With GW (G₀W₀@HSE06), we obtain for Ag4C4N4Te3S in Pm, #6 (remark: doubtful) an extinction coefficient at 589 nm of 0.000.